| compound | symmetry | functional | remark | result |
|---|---|---|---|---|
| Sm6Co2Ga | Immm, orthorhombic | DFT (r2SCAN) | - | μ_net without 4f moments 0.00 μB per formula unit |
| Pr2Co3Ge5 | Ibam, orthorhombic | DFT (r2SCAN) | - | μ_net without 4f moments 0.90 μB per formula unit; magnetization excluding 4f moments 0.062 T; Fermi-level spin polarization in percent (4f moments excluded) -11 |
| Ba2NdMoO6 | P-1, triclinic | r²SCAN+U | - | μ_net without 4f moments 0.00 μB per formula unit |
| Er2Co(SO4)2(TeO3)2 | P-1, triclinic | r²SCAN+U | - | μ_net without 4f moments 3 μB per formula unit; magnetization excluding 4f moments 0.12 T |
| Sr2TmReO6 | Fm-3m, cubic | DFT (r2SCAN) | 4f levels left out | μ_net without 4f moments 2 μB per formula unit; magnetization excluding 4f moments 0.17 T; Fermi-level spin polarization in percent (4f moments excluded) 100 |
| Ba2Nd2Cu2Ti2O11 | P4/mmm, tetragonal | DFT (r2SCAN) | - | μ_net without 4f moments 0.00 μB per formula unit |
| Er3BeCrS7 | P6_3, hexagonal | DFT (r2SCAN) | - | μ_net without 4f moments 0.00 μB per formula unit |
| ErCu3O2(SeO3)2Cl francisite | - | DFT (r2SCAN) | - | μ_net without 4f moments 3 μB per formula unit; magnetization excluding 4f moments 0.17 T |
| Nd2NiO4 | I4/mmm, tetragonal | r²SCAN+U | - | μ_net without 4f moments 0.00 μB per formula unit |
| Tm3Ni13B2 | P6/mmm, hexagonal | DFT (r2SCAN) | - | μ_net without 4f moments 0.00 μB per formula unit |
| Pr5Si3 | I4/mcm, tetragonal | DFT (r2SCAN) | - | μ_net without 4f moments 0.95 μB per formula unit; magnetization excluding 4f moments 0.050 T; Fermi-level spin polarization in percent (4f moments excluded) 39 |
| PrCo5P3 | Pnma, orthorhombic | DFT (r2SCAN) | - | μ_net without 4f moments 0.00 μB per formula unit |